First-principles data

ZnCr4AsS4 (P3m1) by DFT (r2SCAN) → lattice mismatch strain on GaN(0001) (best symmetry-preserving match) 1.8 %, smallest commensurate supercell area on GaN(0001) with strain ≤ 2% 35 Å², misfit strain ε on the GaN(0001) substrate (optimal simple match with symmetry preserved) 11.9 %, epitaxial strain on GaN(0001) (best simple match) 11.9 %
B10Ni11Ta12 (#187) by DFT (r2SCAN) → lattice mismatch strain on GaN(0001) (best symmetry-preserving match) 1.0 %, smallest commensurate supercell area on GaN(0001) with strain ≤ 2% 35 Å², misfit strain ε on the GaN(0001) substrate (optimal simple match with symmetry preserved) 1.0 %, epitaxial strain on GaN(0001) (best simple match) 1.0 %
AlN5Na2OSi3 (#144) by DFT (r2SCAN) → lattice mismatch strain on GaN(0001) (best symmetry-preserving match) 0.1 %, smallest commensurate supercell area on GaN(0001) with strain ≤ 2% 26 Å², misfit strain ε on the GaN(0001) substrate (optimal simple match with symmetry preserved) 0.1 %, epitaxial strain on GaN(0001) (best simple match) 0.1 %
Cr4GeMn3S5Se3Zn2 (#157) by DFT (r2SCAN) → lattice mismatch strain on GaN(0001) (best symmetry-preserving match) 0.2 %, smallest commensurate supercell area on GaN(0001) with strain ≤ 2% 35 Å², misfit strain ε on the GaN(0001) substrate (optimal simple match with symmetry preserved) 0.2 %, epitaxial strain on GaN(0001) (best simple match) 0.2 %
O3ScY (#148) by DFT (r2SCAN) → lattice mismatch strain on GaN(0001) (best symmetry-preserving match) 0.5 %, smallest commensurate supercell area on GaN(0001) with strain ≤ 2% 26 Å², misfit strain ε on the GaN(0001) substrate (optimal simple match with symmetry preserved) 0.5 %, epitaxial strain on GaN(0001) (best simple match) 0.5 %
Na4AlSi7ON11 (P31) by DFT (r2SCAN) → lattice mismatch strain on GaN(0001) (best symmetry-preserving match) 0.5 %, smallest commensurate supercell area on GaN(0001) with strain ≤ 2% 26 Å², misfit strain ε on the GaN(0001) substrate (optimal simple match with symmetry preserved) 0.5 %, epitaxial strain on GaN(0001) (best simple match) 0.5 %